Computed values

When TiMoN2 in P-3m1 (P-3m1 ordered phase, 62% dissimilar pairs) is calculated with PW91 (remark: doubtful: it includes the strain energy of another functional's geometry), the ΔE relative to the Cc configuration is -2.161 meV per atom. We ran GGA-PBEsol on Mg5Zn2O7 in R-3m (-2.25% uniaxial deformation along [11-20], cell otherwise fixed) and found that its harmonic mean of the directional hole effective masses is 1.087 mₑ, its strain energy E_s is 5.287 meV per atom and its stress along the uniaxial loading direction (positive for tension) is -7.845 GPa. When TiSiO4 in P-3m1 is calculated with r²SCAN, the harmonic mean of the directional hole effective masses is 1.167 mₑ. When Pd4Al3Ge in R3 is calculated with WC, the DOS within ~0.2 eV of E_F is 0.209 states/eV per atom. We ran r2SCAN+D4 on zinc fluoride in Pbcn and found that its Voigt–Reuss–Hill shear modulus is 35.69 GPa, its E_Hill is 96.76 GPa, its Poisson's ratio (Hill) is 0.355, its polycrystalline longitudinal sound velocity is 5.594 km/s, its transverse acoustic velocity v_T in polycrystalline form is 2.649 km/s and its Debye temperature from elastic constants is 396.0 K. Experimentally, ZnF2 (P42/mnm) has a shear modulus of 39.4 GPa and a Debye temperature of 280 K (effective value from Lamb-Mössbauer factor, 67Zn Mössbauer recoil-free fraction). Experimentally, ZnF2 (rutile, P42/mnm) has a Poisson's ratio of 0.341 (298 K, Hill average of single-crystal constants, ultrasonic pulse), a longitudinal speed of sound of 5.737 km/s (298 K, Hill average of single-crystal constants, ultrasonic pulse) and a transverse speed of sound of 2.818 km/s (298 K, Hill average of single-crystal constants, ultrasonic pulse). When CaCdSSe in Pmm2 is calculated with revPBE (remark: without LO-TO splitting), the highest phonon wavenumber at q = 0 (without LO–TO splitting) is 265 cm⁻¹. When In4GaAs2Sb3 in R3m (+3% biaxial strain in the (001) plane, other dimensions held) is calculated with GGA-PBE, the strain energy E_s is 15.98 meV per atom and the mean biaxial stress (tension positive) is 2.480 GPa. When BaBi2 in Cmcm is calculated with BLYP, the DOS within ~0.2 eV of E_F is 0.401 states/eV per atom.